Computed values

1. tetragonal NbSnTi2 (P42/mmc, #131): PBE net magnetization 0.12 Bohr magnetons per atom
2. tetragonal OSY (I4/mmm, #139): PBE net magnetization 0.00 Bohr magnetons per atom